compound  case  method  remark  leading-edge position of the O K-edge XAS at σ_abs = 0.25 Mb [eV]  E_centroid (O K-edge XAS, 528–548 eV) [eV]  energy of the 1st of 3 peaks in the oxygen K-edge X-ray absorption spectrum [eV]  O K-edge NEXAFS peak energy (2nd peak out of 3) [eV]  position of the 3rd of 3 oxygen K-edge X-ray absorption peaks [eV]
amorphous mixed oxide of indium, gallium and zinc in the atomic proportions 5:1:6  O atom (of a hydroxyl; neighbours In at 2.19 Å (which has 5 O), In at 2.19 Å (6 O), In at 2.25 Å (5 O); H at 0.969 Å; 0.97 Å from the defect) at interstitial H (charge +1; as a hydroxyl; nearest metals In at 2.5 Å, In at 2.6 Å, In at 2.7 Å, Ga at 2.7 Å and Zn at 3.0 Å), convolved with a 1 eV broadening function, energies calibrated on the observed peak of ZnO  LAK with a full core hole on r2SCAN geometries  such values missed their lab check; a learned potential made the glass  533.81  539.22  535.3  540.0  542.4